First-principles data

Compound & System & Theory & Result \\
\hline
MnP-type RhSi(010) + 15.6 O/nm² (random deposition, annealed) & mean over 2 configurations, 142 Å² surface unit cell & r2SCAN meta-GGA & mean Rh–O bond distance across the interface between added atoms and substrate 2.13 Å; mean Si–O bond distance across the interface between added atoms and substrate 1.65 Å \\
fcc-Rh(111) + 1 O adatom/cell & lateral cell area of 100 Å² & r2SCAN meta-GGA & mean Rh–O bond distance across the interface between added atoms and substrate 1.98 Å \\